[GGA-PBEsol] AlN (wurtzite), Lu content 16.7% of cation sites, (0001) film, -3% biaxial strain, one Al40Lu8N48 SQS, single-domain (remark: the same calculation in r2SCAN+rVV10 missed its lab check): piezoelectric constant d33,f of a clamped film (along its normal) = 3.43 pm/V
[rev-vdW-DF2] the reaction RhCl* → Rh* + Cl* on Rh(111) (remark: this method missed its lab check): activation barrier from the adsorbed reactant = 0.23 eV